Computed values

Al(CH3)F adsorbed on Al-terminated Al3Ta(110)
functional: rev-vdW-DF2
smallest bond length between Al of the adsorbate and Ta of the surface: 2.69 angstrom
minimum Al(ads)-Al(surf) bond distance: 2.80 angstrom
smallest bond length between F of the adsorbate and Al of the surface: 1.90 angstrom
Al–C bond length in the adsorbate: 1.96 angstrom
C–H bond length in the adsorbate: 1.10 angstrom
Al–F bond length in the adsorbate: 1.86 angstrom